RuRhAl2 in P4/mmm by PET-OMAD-S (machine-learned potential) => bulk modulus 198 GPa
tetragonal beryllium magnesium sulfide BeMg4S5 in I-4m2 by r2SCAN meta-GGA => lowest optical phonon at the zone centre (negative if imaginary) 78.69 cm⁻¹, mean electronic relative permittivity 3.979, long-wavelength refractive index (mean over directions) 1.995, birefringence (extraordinary less ordinary index) -0.012
tetragonal intermetallic PdPtAgGa in I4/mmm, (001) plane strained biaxially by +2% by rev-vdW-DF2 => density of states within about 0.2 eV of the Fermi level 0.312 states/eV per atom, energy relative to the unstrained cell 4.782 meV/atom, mean in-plane stress, positive in tension 2.446 GPa
hexagonal intermetallic Mn5Co in P-62m by MACE-MPA-0 (machine-learned potential) => formation energy -0.05 eV per atom
monoclinic yttrium zirconium tantalum arsenide Y4Zr3TaAs4 in C2/m by LAK => density of states within about 0.4 eV of the Fermi level 0.753 states/eV per atom
orthorhombic CuPSe in Pnma by HSE06 hybrid DFT (remark: doubtful: it includes the strain energy of another functional's geometry) => formation energy -0.21 eV per atom
orthorhombic intermetallic PtCu in Cmcm by TPSS => volume 13.6 Å³ per atom
rhombohedral cadmium selenide (CdSe) in R3m by DFT (PBEsol) => lowest optical phonon at the zone centre (negative if imaginary) 21.17 cm⁻¹